formula  space group  system  functional  remark  result
NbSi  Pnma, no. 62  -  r²SCAN  -  V/N 15.4 A^3/atom
Cu2ZrAs2  P-3m1, no. 164  -  LDA  -  DOS within ~0.2 eV of EF 0.171 states/eV per atom
Ni2CuAl  I4/mmm, no. 139  -1% biaxial strain parallel to (001)  r²SCAN  without LO-TO splitting  highest-frequency Γ mode without LO–TO splitting 338 cm-1
Cs2CdO2  I4/mmm, no. 139  -  HSE06  -  calculated energy gap 2.94 eV
GeSiC2  R3m  at 20 GPa  GFN1-xTB (tight binding)  -  calculated minimum direct band gap 1.913 eV
Cd4SSe3  R3m  -  LDA  -  calculated minimum direct band gap 0.347 eV
Li3TaSe2Te2  Cmm2, no. 35  -  r²SCAN  -  wavenumber of the lowest-lying optical phonon at the Brillouin zone centre (negative if imaginary) 40.80 cm-1
In2Ga2N3As  Pmm2, no. 25  -  GGA-PBEsol  -  V/N 15.8 A^3/atom